Ga₄BAs₃Sb₂ [Cm] by DFT (r2SCAN) → a-axis lattice constant 13.32 Å, unit-cell edge length b 4.007 Å, lattice parameter c 9.819 Å, crystal density 5.501 g/cm^3, mean NN distance 2.354 Å, β angle of the conventional unit cell 119.1 deg
2H delafossite AgAlO₂, (0001)-plane biaxial strain: +2% by DFT (r2SCAN) → a-axis lattice constant 2.937 Å, lattice parameter c 12.19 Å, crystal density 6.086 g/cm^3, mean NN distance 1.981 Å, shortest O–neighbor distance in the first coordination shell 1.938 Å, d_max from O to its first coordination shell 2.108 Å [measured: unstrained AgAlO2 (2H, P63/mmc): a = 2.896, c = 12.219 Å (single crystal, X-ray diffraction)]
anhydrous copper nitroprusside (FeCuC₅N₆O) by hybrid DFT (HSE06) → a-axis lattice constant 7.103 Å, lattice parameter c 11.03 Å, crystal density 1.668 g/cm^3, mean NN distance 1.238 Å, d_max from N to its first coordination shell 1.152 Å
SnGe₄Se₄Te [R3m] by r²SCAN+rVV10 → a-axis lattice constant 4.022 Å, lattice parameter c 52.73 Å, crystal density 5.749 g/cm^3, mean NN distance 2.713 Å
Hf2CrAuC [P4/mmm], at 4 GPa by DFT (r2SCAN) → a-axis lattice constant 4.473 Å, lattice parameter c 3.792 Å, crystal density 13.53 g/cm^3, mean NN distance 2.239 Å, Hf-site bond length averaged over the 2 nearest neighbours 2.236 Å
TaNbPt2S6Se2 [Cm], -3% biaxial strain in the (001) plane by rVV10 → a-axis lattice constant 11.13 Å, unit-cell edge length b 6.856 Å, lattice parameter c 8.269 Å, crystal density 7.178 g/cm^3, mean NN distance 2.449 Å, shortest Nb–neighbor distance in the first coordination shell 2.384 Å
SnZrCl₆ [R-3], -0.8% [0001] uniaxial strain by hybrid DFT (HSE06) → a-axis lattice constant 6.691 Å, lattice parameter c 18.08 Å, crystal density 3.004 g/cm^3, mean NN distance 2.520 Å, shortest Zr–neighbor distance in the first coordination shell 2.472 Å, d_max from Zr to its first coordination shell 2.472 Å
La2AuAg3 [Pmm2], at 2 GPa by DFT (r2SCAN) → a-axis lattice constant 3.621 Å, unit-cell edge length b 4.765 Å, lattice parameter c 8.268 Å, crystal density 9.291 g/cm^3, mean NN distance 2.912 Å, shortest La–neighbor distance in the first coordination shell 3.243 Å
WPt₅ [P2/m] by DFT (r2SCAN) → a-axis lattice constant 3.922 Å, unit-cell edge length b 3.981 Å, lattice parameter c 6.203 Å, crystal density 20.95 g/cm^3, mean NN distance 2.717 Å, mean bond length at the W site for 12-fold coordination 2.752 Å
AlSe [R3m] by r²SCAN+D3(BJ) → a-axis lattice constant 3.739 Å, lattice parameter c 24.63 Å, crystal density 3.540 g/cm^3, mean NN distance 2.442 Å, shortest Al–X distance (X any atom) 2.442 Å
Ru [Fm-3m] by DFT (PBEsol) → a-axis lattice constant 3.768 Å, crystal density 12.55 g/cm^3, mean NN distance 2.665 Å, mean bond length at the Ru site for 12-fold coordination 2.665 Å [measured: Ru (P63/mmc): density = 12.2 g/cm³ (at STP)]
SrMgS2O8 [R-3], -1.5% biaxial strain in the (0001) plane by hybrid DFT (HSE06) → a-axis lattice constant 4.736 Å, lattice parameter c 21.91 Å, crystal density 3.559 g/cm^3, mean NN distance 1.629 Å, shortest O–neighbor distance in the first coordination shell 1.467 Å, d_max from O to its first coordination shell 1.482 Å
Hf₂N₂S [I4/mmm] by DFT (r2SCAN) → a-axis lattice constant 3.977 Å, lattice parameter c 12.64 Å, crystal density 6.928 g/cm^3, mean NN distance 2.184 Å
Al3PAs2 [I-4m2], at 2 GPa by DFT (r2SCAN) → a-axis lattice constant 3.936 Å, lattice parameter c 16.67 Å, crystal density 3.365 g/cm^3, mean NN distance 2.400 Å, shortest P–neighbor distance in the first coordination shell 2.373 Å, d_max from P to its first coordination shell 2.373 Å
Ga₂Al₄P₅As [P3m1] by DFT (r2SCAN) → a-axis lattice constant 3.892 Å, lattice parameter c 19.06 Å, crystal density 3.168 g/cm^3, mean NN distance 2.375 Å
Ga₃Al₅N₈ [P3m1] by DFT (r2SCAN) → a-axis lattice constant 3.134 Å, lattice parameter c 20.26 Å, crystal density 4.394 g/cm^3, mean NN distance 1.902 Å